OH-functionalized amorphous SiO2 (4.1 groups/nm²), reaction O-H* + SiHCl3 → O-SiCl3* + H2 (first ligand exchange), simulation cell of area 1.45 nm² | r2SCAN+rVV10 (remark: one patch of a glass that a learned potential made; so low a frequency is only rough) | TS imaginary frequency (lower bound): 182 cm-1